Compound & Case & Method & Remark & Core-level Si 2p3/2 binding energy (from the vacuum level of the adsorbate-free surface, calibrated to one measured line) [eV] & Core-level Si 2p3/2 binding-energy shift (relative to the substrate's own line) [eV] & Initial-state part of the Si 2p3/2 shift (relative to the substrate's own line) [eV] & Final-state (screening) part of the Si 2p3/2 shift (relative to the substrate's own line) [eV] \\
\hline
Si(100)-(2×1), with one NH2 and one H on each dimer, and every NH2 on the same side of the row & surface Si atom (bonded to 3 Si, and to F of the adsorbate; 2.9 Å below the adsorbate-free surface's top heavy atom; one of 2 alike) beside reacted ClF3 (split into Cl (on Si) and 3 × F (on Si)), coverage 0.85 per nm² & r2SCAN ΔSCF on r2SCAN+rVV10 geometries & other products may be lower & 104.28 & 1.03 & 0.63 & 0.40 \\